DFT results

When an O atom (bonded to 1 Ga and 2 Zn; 2.36 Å from the defect) at interstitial H (charge +1; as a hydroxyl; nearest metals Zn at 2.6 Å, In at 2.6 Å, In at 2.7 Å, Zn at 2.9 Å and Zn at 3.1 Å) in a-InGaZnO4 at a low density of 5.24 g/cm³ is calculated with HSE06 on r²SCAN geometries (remark: such values missed their lab check; a learned potential made the glass), the ¹⁷O C_Q is 5.02 MHz.